compound & space group & method & minimum splitting between the top two valence bands near the VBM [eV] & smallest principal effective mass of holes [m₀] & hole effective mass in the heaviest direction [m₀] & vertical energy spacing from the valence band edge to the next band below [eV] \\
\hline
Cd2ZnCl6 & P-31m & r²SCAN+D4 & 0.00 & 1.46 & 5.25 & 0.27 \\